[DFT-HSE06] diamond cubic Si, defect pair of carbon at a substitutional site and antimony at a substitutional site, charge 0, spin 1/2, about C3v symmetry, nucleus: Si with 4 Si at 2.35 to 2.37 Å, 5.63 Å from the atom with the most spin, mean of 3 alike (remark: the isotropic part lacks core polarization): principal ²⁹Si hyperfine value (smallest in size) = -19.4 MHz, principal ²⁹Si hyperfine value (middle in size) = -19.7 MHz, principal ²⁹Si hyperfine value (largest in size) = -22.1 MHz